Compound  Symmetry  System  Theory  Result
Ba$_{2}$Ag$_{2}$NiO$_{2}$Se$_{2}$  I4/mmm, #139  sulfur-on-selenium substitution, 1 in 8  PBEsol  average DOS within approximately ±0.4 eV of the Fermi level 0.533 states/eV per atom; spin polarization around the Fermi energy -45.58 %; total spin magnetic moment of the cell 4.274 μ_B; highest spin moment of any atom 0.909 μ_B
RuRh7  Fm-3m  neutral Ru-on-Rh antisite (next to 12 Rh), 32-atom cell  PBEsol  average DOS within approximately ±0.4 eV of the Fermi level 1.253 states/eV per atom
RhMn3Te8  R-3m  -  LDA  average DOS within approximately ±0.4 eV of the Fermi level 0.661 states/eV per atom; spin polarization around the Fermi energy -17.21 %; highest spin moment of any atom 2.908 μ_B
Ba$_{2}$MoS$_{4}$  I4/mmm, #139  -  PBEsol  average DOS within approximately ±0.4 eV of the Fermi level 0.458 states/eV per atom
ScTe  P4/nmm  -  HSE06  average DOS within approximately ±0.4 eV of the Fermi level 0.513 states/eV per atom
Zr$_{3}$Rh$_{2}$PdAl$_{3}$  P$\bar{6}$2m, #189  -  WC  average DOS within approximately ±0.4 eV of the Fermi level 0.517 states/eV per atom
rock salt scandium monosulfide  -  niobium-on-scandium substitution, 1 in 16  HSE06  average DOS within approximately ±0.4 eV of the Fermi level 0.446 states/eV per atom
ordered Hf$_{1.5}$Zr$_{0.5}$Rh  P4/mmm, #123  -  r2SCAN  average DOS within approximately ±0.4 eV of the Fermi level 0.792 states/eV per atom